DFT results

* Na2ZnGeO4 (C222_1): HSE06@PBE theoretical VBM–CBM gap 4.5 eV
* hafnium titanium boride (HfTiB2) (P2_1/m), neutral O_i, 32 atoms per supercell, pure elements as reference: DFT-PBE formation energy E_f -3.0 eV
* TaMoC2 (Imm2), (100) surface, 8.8 Å film: vdW-DF2 work function Φ 3.9 eV
* La5Sn3 intermetallic (P6_3/mcm), neutral H_i, supercell of 32 atoms: DFT-PBEsol mean density of states in a window of roughly ±0.4 eV centred on EF 1.064 states/eV per atom
* CdZnO2 (R3m): DFT-PBEsol (remark: doubtful) C44 16.29 GPa, Poisson's ratio (Voigt–Reuss–Hill average) 0.407, longitudinal sound velocity vl (polycrystalline) 4.852 km s⁻¹, transverse sound velocity vt of the polycrystalline aggregate 1.921 km s⁻¹, Debye temperature from elastic wave velocities 270.4 K
* TaMo2SnSe6S2 (P-6m2): PBE+D3(BJ) ρ 6.929 g/cm^3, average distance from each atom to its closest neighbor 2.574 Å, cell parameter a 3.334 Å, cell parameter along the c axis 25.63 Å, average bond length from S to its 3 closest atoms 2.433 Å, average bond length from Se to its 3 closest atoms 2.634 Å
* lutetium calcium sulfide (Lu2CaS4) (I4_1/amd), In_Ca, substitution level 1/4: DFT-PBE cell parameter a 8.019 Å, cell parameter along the c axis 11.26 Å, mean distance between the dopant and its 4 nearest neighbours 2.674 Å, relative change in volume per atom -0.406 %
* MoNi3 (Pmmn), (100) surface, 8.5 Å film: DFT-PBE specific surface energy 2.2 J m⁻²